First-principles data

compound	space group	method	remark	result
B3 H12 Li2 Rb1	P6_222	DFT-r2SCAN	-	electron density-of-states effective mass 0.54 m_0; conduction band effective density of states Nc at 300 K 9.9e+18 per cm³; ΔE to next CB 0.42 eV; hole effective mass mh* 2.1 m_0; hole density-of-states effective mass 2.4 m_0; effective DOS Nv (T = 300 K) 9.3e+19 per cm³
K2 Np1 Sb1 Te4	P2/m	DFT-HSE06	-	computed band gap 1.50 eV
Ca2 Ge3 Zn5	P-4m2	DFT-r2SCAN	-	wavelength of the reflectance dip 530 nm; reflectance at the dip 56 %
Co(CH4N2S)2(SCN)2	P-1	r2SCAN+rVV10	-	Vzz(Co) 11.5 ×10²¹ V/m²; Co-site field-gradient asymmetry parameter 0.66; size of the Co NMR quadrupolar coupling CQ 117 MHz; highest pure quadrupole resonance frequency of cobalt 23.8 MHz
Fe1 Nb6 Pd1	I4/mmm	DFT-r2SCAN	-	per-atom electron population of the occupied Nb(4d) states 4.2; barycentre of the filled part of the Nb 4d band referenced to the Fermi energy -2.00 eV; per-atom electron population of the occupied Fe(3d) states 6.7; barycentre of the filled part of the Fe 3d band referenced to the Fermi energy -2.43 eV; per-atom electron population of the occupied Pd(4d) states 9.1; barycentre of the filled part of the Pd 4d band referenced to the Fermi energy -4.06 eV
Ge3 Nb1 Ti4	I4/mcm	DFT-r2SCAN	metallic, and in good metals electrons carry most of the heat	B/G 1.99; longitudinal sound velocity 6.17 km/s; shear wave velocity 3.39 km/s; average elastic wave velocity vm 3.77 km/s; ΘD 445 K; κ_min 1.1 W/(m K)
Li3 Mn1 N2	Cmcm	DFT-r2SCAN	-	mean atoms-in-molecules (AIM) charge on Li 0.87 e; mean atoms-in-molecules (AIM) charge on Mn 0.84 e; mean atoms-in-molecules (AIM) charge on N -1.72 e
Cl10 Na1 Pu4	I4/m	r2SCAN+U	-	shortest Pu–Cl distance 2.95 Å; shortest Na–Cl distance 3.00 Å
Cr4 Nb1 Sc1	F-43m	DFT-r2SCAN	-	CIE 1976 lightness 82; CIELAB a* (+ red, − green) -1; CIELAB yellow-blue coordinate b* 2; C* (CIELAB color) 3
Ga4 La3 Ru2	C2/m	DFT-r2SCAN	metallic, and in good metals electrons carry most of the heat	B/G 2.75; longitudinal sound velocity 3.97 km/s; shear wave velocity 1.96 km/s; average elastic wave velocity vm 2.20 km/s; ΘD 233 K; κ_min 0.56 W/(m K)
Pd1 Zn3 Zr3	Imm2	DFT-r2SCAN	-	ħω_p 2.76 eV; root mean square (RMS) electron velocity on the Fermi surface 2.68 ×10⁵ m/s; ρ·λ 18.9 ×10⁻¹⁶ Ω m²; minimum plasma energy ħω_p 1.77 eV; highest plasma frequency ωp in any direction 3.18 eV; ρ × λ (best axis) 14.6 ×10⁻¹⁶ Ω m²
Au2 Hf1 Rh1	P4/nmm	DFT-r2SCAN	-	Hf-5d N(EF) per eV per Hf atom 0.72; Rh-4d N(EF) per eV per Rh atom 0.35; Au-5d N(EF) per eV per Au atom 0.093
Au1 Mg1 Ti1 Zn1	F-43m	DFT-r2SCAN	-	shortest Mg–Au distance 2.78 Å; shortest Mg–Zn distance 2.78 Å; shortest Ti–Au distance 2.78 Å
Ag1 La1 Se3 Sn1	Cmcm	r2SCAN+rVV10	-	Vzz(Ag) 3.56 ×10²¹ V/m²; Ag-site field-gradient asymmetry parameter 0.49; Vzz(La) 2.94 ×10²¹ V/m²; La-site field-gradient asymmetry parameter 0.45; size of the La NMR quadrupolar coupling CQ 14.6 MHz; highest pure quadrupole resonance frequency of lanthanum 3.07 MHz
A15 Mo3Ir	-	DFT-r2SCAN	-	heat of formation -0.10 eV per atom
La2 S2 Te1	Immm	r2SCAN+rVV10	-	electron band mass 0.77 m_0